Simulation summary

## zinc-blende ZnS(110), with one H2S for each top Zn, a third of them split into SH and H, etch step *Zn + *SH + HF(g) + H2O(g) → *Zn-F + H2O(g) + H2S(g) (HF turning SH into H2S, with H2O as the proton's relay), 1.22 nm² cell
transition-state theory on HSE06-D3(BJ)//r²SCAN+rVV10 results
remark: not checked against measurements; a lower path may exist; the products lie above the transition state; the reference surface relaxed to a lower form
lg(k/s⁻¹) at 25 °C, reactant already adsorbed: -7.1
lg(k/s⁻¹) at 250 °C, reactant already adsorbed: 1.0
lg(k/s⁻¹) at 600 °C, reactant already adsorbed: 5.3

## atomic H adsorbed on Al/Cu-terminated η2-CuAl(001) (axes b < c < a)
r²SCAN+rVV10//rev-vdW-DF2 results
remark: the same calculation in rev-vdW-DF2 missed its lab check
ΔEf (vs. H₂(g)): -0.19 eV

## aluminum antimonide (AlSb), Zr-for-Al substitution (ZrAl), BTE-RTA, T = 300 K, q = +1, n_def = 1e20 cm⁻³, carrier-phonon scattering not included
PBEsol (partly with r²SCAN force constants) + T-matrix and Boltzmann transport results
remark: the same calculation in r2SCAN missed its lab check on dopants that give free carriers; the defect's scattering is probably a little low
phonon frequency at 50% cumulative lattice thermal conductivity: 1.1 THz
phonon mean free path Λ corresponding to a normalized cumulative thermal conductivity of 50%: 170 nm

## amorphous GaZnO_x (Ga/Zn = 1/5), Zn atom (bonded to 4 O; 3.70 Å from the defect) at an O vacancy (charge 0; the missing O was bonded to 1 Ga and 2 Zn; nearest metals Ga at 1.5 Å, Zn at 1.5 Å, Zn at 1.8 Å, Ga at 3.1 Å and Zn at 3.2 Å)
r²SCAN results
remark: such values missed their lab check; a learned potential made the glass
electric quadrupole interaction constant C_Q(⁶⁷Zn): 31.5 MHz
EFG asymmetry parameter η: 0.28

## clean platinum (111) surface, ordered monolayer of the carboxylic acid C5H10O2 (R-COOH → RCOO* + ½ H2, R = butyl), coverage 5 molecules nm⁻², 1 per surface cell
optB88-vdW on rev-vdW-DF2 geometries results
remark: this kind of calculation missed its lab check; such changes were mostly too negative; noisy by about 0.05 eV
work function shift ΔΦ on coating: -2.16 eV

## Al3Hf (I4/mmm), 0.2 at.% excess Al, D022 structure
r²SCAN + transition-state theory with r²SCAN vibrations results
remark: this method missed its lab check on diffusion in compounds; a lower path may exist
Arrhenius activation energy of the basal-plane mass-transport diffusion coefficient of Hf (not the tracer coefficient) at 300 °C: 3.36 eV
common logarithm of the basal-plane net-transport diffusivity (not the tracer value) of hafnium in cm²/s at 100 °C: -48.1
common logarithm of the basal-plane net-transport diffusivity (not the tracer value) of hafnium in cm²/s at 300 °C: -32.4
common logarithm of the basal-plane net-transport diffusivity (not the tracer value) of hafnium in cm²/s at 400 °C: -28.0
pre-exponential factor of the net-transport (non-tracer) diffusion coefficient of Hf in the basal plane: 0.001 cm²/s
activation volume for Hf diffusion perpendicular to the c axis, net transport rather than tracer: 0.81 atomic volumes

## reactant complex of the gas-phase protolysis Ni(dmap)2 + N2H4 → Ni(NH2NH)(dmap) + Hdmap, singlet; Hdmap: 1-dimethylamino-2-propanol, dmap: 1-dimethylamino-2-propoxide
PBE0-D3(BJ)//ωB97X-D3(BJ) results
remark: not checked against measurements
enthalpy at 298 K with respect to the infinitely separated reactants: -32.8 kJ/mol

## ceria (CeO₂), B-for-Ce substitution (BCe)
DD-RSH-CAM results
remark: r2SCAN misplaces the host's 4f levels; this method missed its lab check
(+3/+1) thermodynamic transition level above the valence band edge: 1.95 eV
(+3/+1) thermodynamic transition level below the conduction band edge: 3.18 eV
(+1/-1) thermodynamic transition level above the valence band edge: 2.01 eV
(+1/-1) thermodynamic transition level below the conduction band edge: 3.13 eV

## H interstitial near the amorphous Al₂O₃/amorphous SiO₂ interface, host a-SiO₂, depth from interface 1: 0.7 Å, bonded neighbors: 1 O at q = +1, 2 Al at q = -1
HSE results
remark: one site in one model
spin-only total magnetic moment of the supercell, charge state 0: 1 μB
partial charge of the hydrogen atom from intrinsic atomic orbitals, charge state 0: 0.08 e
maximum Hirshfeld spin moment on a single atom (H), charge state 0: 0.68 μB

## cubic yttrium oxide, Ca–Si complex (CaY–SiY), charge -1, spin 1/2, on the Y site with 6 O at a mean 2.28 Å and the Y site with 6 O at a mean 2.28 Å, about C1 symmetry, nucleus: Y with 6 O at 2.20 to 2.66 Å, with the most spin
r²SCAN on HSE06 geometries results
remark: this charge is never the stable one
Voronoi atomic spin population ρ: 0.230 electrons

## Cu replacing Al at the coincidence interface of IrAl(110) with O-terminated α-quartz SiO₂(0001), one impurity atom per 1.27 nm², near-coincidence match of 10:6 surface cells, in-plane rotation 0°, misfit accommodated by straining SiO₂ 1.4% and -0.6%
r²SCAN results
remark: not checked against measurements; an idealized interface, with no sites tried inside the SiO2; the partner has distorted; the host has moments that may be an artifact; the conductor would break within itself first; the fracture surfaces are metastable; the bare oxygen-rich face may have a lower form
free-surface segregation energy from a substitutional site in bulk IrAl (negative if bound), solute on the IrAl fracture surface: -0.20 eV

## zinc-blende SiGe (F-43m), Ir on Si's site, an ordered alloy, charge 0, spin 1/2, about C3v symmetry, nucleus: Ge with 1 Ir at 2.39 Å and 3 Si at 2.39 Å, 2.39 Å from the atom with the most spin
r²SCAN on HSE06 geometries results
remark: rough, as it's sensitive to the k-mesh; the isotropic part lacks core polarization
isotropic hyperfine coupling A_iso of the ⁷³Ge nucleus: -27.4 MHz
b(⁷³Ge) (hyperfine tensor with A∥ = a + 2b): -7.83 MHz

## beta-silicon nitride, Al–vacancy complex (AlSi–VN), 3-coordinate N site, mean N–Si bond length 1.73 Å, spin-only moments 0 μB (charge 0) and 1 μB (charge -1)
DD-r²SCAN results
configuration-coordinate difference ΔQ between the q = 0 and q = -1 equilibrium geometries: 2.61 amu^½ Å
maximum ionic displacement between the 0 and -1 charge states: 0.34 Å

## silicon (Si), Au–Na complex (Au_Si–Naᵢ), global-minimum configuration found for each charge state
r²SCAN results
remark: the spin is unsure
(+1/0) thermodynamic transition level above the valence band edge: 0.16 eV
shift per unit pressure of the (+1/0) defect level measured from the valence band edge, ET − EV: -5 meV/GPa
pressure coefficient of EC − ε(+1/0): -13 meV/GPa

## Ga vacancy with added H near the interface of amorphous SiO2 on β-Ga2O3(-201), site 2.5 Å deep in the β-Ga₂O₃ layer from interface 1
HISS results
remark: one site in one model; not checked against measurements
hydrogen binding energy (positive when bound, relative to the free atom) for a charge-conserving reaction at q = -1: 4.32 eV
hydrogen binding energy (positive when bound, relative to the free atom) for a charge-conserving reaction at q = -2: 5.28 eV
binding energy (positive if bound) relative to a free H atom (Fermi level at the CBM of β-Ga2O3): 3.19 eV

## amorphous InGaO_x (In/Ga = 1/5), O atom (neighbours Ga at 1.85 Å (which has 4 O), Ga at 1.87 Å (3 O), Ga at 1.92 Å (4 O); 2.62 Å from the defect) at an O vacancy holding two H (charge 0; as two H on metals; the missing O was bonded to 3 Ga; nearest metals Ga at 1.9 Å, Ga at 2.0 Å, Ga at 2.1 Å, Ga at 3.7 Å and Ga at 3.9 Å)
LAK on r²SCAN geometries results
remark: such values missed their lab check; a learned potential made the glass
¹⁷O quadrupole coupling C_Q (eQV_zz/h): 5.10 MHz
EFG asymmetry parameter η: 0.28